DFT results

Mn7Sn (space group Amm2)
functional: r2SCAN
net magnetic moment: 0.5 μB/atom

potassium oxide (K2O) (space group Pnma)
functional: PBEsol
net magnetic moment: 0.0 μB/atom

GaAl2MoTe6 (space group Pnma)
functional: r2SCAN+rVV10
volume: 28 Å³/atom

nickel digermanide (NiGe2) (space group Fm-3m), no spin
functional: r2SCAN
density: 7.39 g/cm³
cohesive energy: 4.25 eV/atom
states at Fermi level: 0.338 per eV per atom

Sb5B22N22H2Br7F2 (space group P1)
functional: HSE06
calculated band gap: 1.3 eV

Sr3NiPt5 (space group Imma), no spin
functional: r2SCAN
formation energy: -0.7 eV/atom

Ti2O3(SO4) (space group C2/m)
functional: r2SCAN+rVV10
formation energy: -2.5 eV/atom

Rb3ZnSbSe (space group R3m)
functional: r2SCAN
density: 3.35 g/cm³
energy above competing phases: 109 meV/atom
cohesive energy: 2.24 eV/atom

Sr3Tm2Si5 (space group P21/m)
functional: r2SCAN
formation energy: -0.6 eV/atom

CeMnCl6 (space group P42nm)
functional: a test of r2SCAN+U's magnetic order (no splitting calculated)
remark: not an altermagnet
mean altermagnetic splitting in HSE06: 0.000 eV

MnAl3N4 (space group Pm)
functional: r2SCAN
net magnetic moment: 0.5 μB/atom

Fr2RaSrBi2 (space group Pmc21)
functional: r2SCAN+rVV10
formation energy: -0.8 eV/atom

Cu15Fe3Sc16Ti2O37N2 (space group P-62m)
functional: r2SCAN+U
magnetisation with spins free to turn: 0.00 T
lead of the lowest order, collinear or not, over parallel spins: 526 meV per magnetic atom

Ca2Si (space group Fm-3m), carriers: holes
functional: HSE06
hole mass in HSE06, in the lightest direction: 2.55 mₑ
hole mass in HSE06, in the heaviest direction: 2.55 mₑ
assured density-of-states mass of the holes in HSE06: 23.95 mₑ
complexity factor of the holes in HSE06: 28.7
assured complexity factor of the holes in HSE06: 28.7
least vertical distance from the holes' band to the next, near its edge, in HSE06: 0.00 eV

ZrSnW2N6 (space group P3)
functional: r2SCAN+rVV10
net magnetic moment: 0.0 μB/atom

ZrSbF7 (space group Cmme)
functional: r2SCAN+rVV10
volume: 14 Å³/atom